Simulation summary

When an F atom (in F4W; bonded to W; F-W 1.93 Å; one of 2 alike) of the adsorbed product of the step WF5* → WF4* + F* (earlier: WF6 dissociates at its bond to F) on clean Ge(100)-p(2×2) with buckled dimers (coverage 0.78 per nm²) is calculated with r²SCAN ΔSCF on r²SCAN+rVV10 geometries (remark: its lab check passed, but had no case like this; the product may have lower forms; less sure, as electrons probably drifted into a level that the hole pulls down), the F 1s BE (vs. E_vac of the adsorbate-free surface, one-point calibration to experiment) is 688.63 eV.

When an F atom (bonded to C, and to Si of the surface) of intact adsorbed octafluorocyclobutane on clean β-Si3N4(0001) surface (coverage 0.67 per nm²) is calculated with r²SCAN ΔSCF on r²SCAN+rVV10 geometries (remark: its lab check passed, but had no case like this; the surface is metastable, as it has a lower form; at best metastable, as a reacted form is lower), the F 1s BE (vs. E_vac of the adsorbate-free surface, one-point calibration to experiment) is 694.83 eV.

We ran PBEsol ΔSCF on r²SCAN+rVV10 geometries on an F atom (bonded to C) of intact adsorbed CH2F2 on hydroxylated (-111) surface of monoclinic HfO2 with 2.3 terminal and 2.3 bridging OH groups per nm² (coverage 0.76 per nm²) (remark: its lab check passed, but had no case like this) and found that its F 1s BE (vs. E_vac of the adsorbate-free surface, one-point calibration to experiment) is 693.07 eV.

We ran r²SCAN ΔSCF on r²SCAN+rVV10 geometries on an F atom (bonded to 3 In of the surface) of reacted MoF6 (split into F5MoO (with O from the slab, on In) and F (on In)) on clean In2O3(111) (bixbyite, space group Ia-3) (coverage 0.56 per nm²) (remark: its lab check passed, but had no case like this; other products may be lower) and found that its F 1s BE (vs. E_vac of the adsorbate-free surface, one-point calibration to experiment) is 689.65 eV.

When an F atom (bonded to C, and to Ti of the surface) of intact adsorbed CHF3 on bare, unpassivated (101) surface of the anatase polymorph of TiO2 (coverage 0.86 per nm²) is calculated with r²SCAN ΔSCF on r²SCAN+rVV10 geometries (remark: its lab check passed, but had no case like this), the F 1s BE (vs. E_vac of the adsorbate-free surface, one-point calibration to experiment) is 693.39 eV.

When an F atom (in C2F3O2; bonded to C, and to Y of the surface) of the adsorbed product of the step OH* + CF3COOH → O2CCF3* + H2O on hydroxylated cubic bixbyite Y2O3(111) (3.1 bridging OH/nm²) (coverage 0.52 per nm²) is calculated with r²SCAN ΔSCF on r²SCAN+rVV10 geometries (remark: its lab check passed, but had no case like this; the product may have lower forms), the F 1s BE (vs. E_vac of the adsorbate-free surface, one-point calibration to experiment) is 692.98 eV.

When an F atom (bonded to Pt of the surface) of the adsorbed product of the step WF6 → WF5* + F* on clean Pt(111) (coverage 0.94 per nm²) is calculated with PBEsol ΔSCF on r²SCAN+rVV10 geometries (remark: its lab check passed, but had no case like this; the program warned about the relaxation's electronic state; the product may have lower forms), the F 1s binding energy (referenced to the Fermi level, calibrated to one measured line) is 681.45 eV.

When an added F atom (bonded to 1 Hf at 2.12 Å and 1 Zr at 2.13 Å with an angle of 123°; 0.7 Å into the orthorhombic Hf0.5Zr0.5O2 from the interface) at an O vacancy with added F (charge 0; spin moment 1 μB; 0.7 Å into the orthorhombic Hf0.5Zr0.5O2 from the interface) in a stack of orthorhombic Hf0.5Zr0.5O2(100) on amorphous SiO2 is calculated with PBEsol ΔSCF on HSE06 geometries (remark: atoms' shifts narrowly missed their lab check; one small model of the interface; the alloy is an ordered stand-in; the mean of any spin-split line), the core-level F 1s binding energy (from the valence band maximum of orthorhombic Hf0.5Zr0.5O2, calibrated to one measured line) is 683.32 eV.

When an F atom (bonded to B) of intact adsorbed BF3 on hydroxylated monoclinic ZrO2 (-111) facet with 4.5 μ-OH groups per nm² (coverage 0.75 per nm²) is calculated with HSE06 ΔSCF on r²SCAN+rVV10 geometries (remark: its lab check passed, but had no case like this; a bond of the surface opens), the F 1s BE (vs. E_vac of the adsorbate-free surface, one-point calibration to experiment) is 691.29 eV.

We ran RPBE ΔSCF on r²SCAN+rVV10 geometries on an F atom (bonded to Al of the surface; one of 2 alike) of reacted hexafluorobutadiene (split into 2 × F (on Al) and C4F4 (on Al)) on clean Al(111) (coverage 0.91 per nm²) (remark: its lab check passed, but had no case like this; other products may be lower) and found that its F 1s binding energy (referenced to the Fermi level, calibrated to one measured line) is 683.62 eV.

When a surface F atom (bonded to Al, and to Al of the adsorbate; 0.3 Å above the adsorbate-free surface's top heavy atom) beside intact adsorbed AlMe2(OiPr) on a-Al2O3 (7.2 F/nm²) (coverage 0.90 per nm²) is calculated with r²SCAN ΔSCF on r²SCAN+rVV10 geometries (remark: its lab check passed, but had no case like this; one small patch, and a learned potential made the glass; the surface is metastable, as it has a lower form; a bond of the surface opens), the F 1s BE (vs. E_vac of the adsorbate-free surface, one-point calibration to experiment) is 693.36 eV.

We ran PBEsol ΔSCF on r²SCAN+rVV10 geometries on an F atom (bonded to 2 Zn of the surface) of reacted NF3 (split into FN (on O) and 2 × F (on Zn)) on pristine wurtzite ZnO(10-10) (coverage 0.75 per nm²) (remark: its lab check passed, but had no case like this; other products may be lower) and found that its F 1s BE (vs. E_vac of the adsorbate-free surface, one-point calibration to experiment) is 688.95 eV.

We ran r²SCAN ΔSCF on r²SCAN+rVV10 geometries on an F atom (bonded to Al of the surface) of reacted CF2 (split into C (on Al and N) and 2 × F (on Al)) on AlN(0001) with 75% F coverage relative to the top-layer Al sites (coverage 1.00 per nm²) (remark: its lab check passed, but had no case like this; the slab has an unscreened polarization field; the slab's own field lowers the top's lines by roughly 0.55 eV against the substrate's; other products may be lower) and found that its F 1s BE (vs. E_vac of the adsorbate-free surface, one-point calibration to experiment) is 690.62 eV.

When an F atom (bonded to 2 W of the surface; one of 3 alike) of the adsorbed product of the step WF4* → WF3* + F* (earlier: WF6 dissociates at its bond to F, then the fragment gives F to the face) on clean W(110) (coverage 0.88 per nm²) is calculated with r²SCAN ΔSCF on r²SCAN+rVV10 geometries (remark: its lab check passed, but had no case like this; the product may have lower forms), the F 1s binding energy (referenced to the Fermi level, calibrated to one measured line) is 684.42 eV.

We ran PBEsol ΔSCF on r²SCAN+rVV10 geometries on an F atom (bonded to Mo; F-Mo 1.85 Å) of intact adsorbed MoF6 on pristine GaN(10-10) (coverage 1.01 per nm²) (remark: its lab check passed, but had no case like this; less sure, as electrons probably drifted into a level that the hole pulls down) and found that its F 1s BE (vs. E_vac of the adsorbate-free surface, one-point calibration to experiment) is 689.15 eV.

We ran HSE06 ΔSCF on an added F atom (bonded to 1 Si at 1.61 Å; 0.7 Å into the amorphous SiO2 from the Si0.75Ge0.25/SiO2 interface at the channel's lower face) at a Si dangling bond (backed by two Ge and one Si) with added F (charge 0; at the Si0.75Ge0.25/SiO2 interface at the channel's lower face) in a stack of HfO2/SiO2/Si0.75Ge0.25(001) (channel strained to Si) (remark: atoms' shifts narrowly missed their lab check; one small model of the interface; the alloy is an ordered stand-in) and found that its F 1s core-level energy below the Si0.75Ge0.25 valence band maximum, with one-point calibration to experiment is 685.40 eV.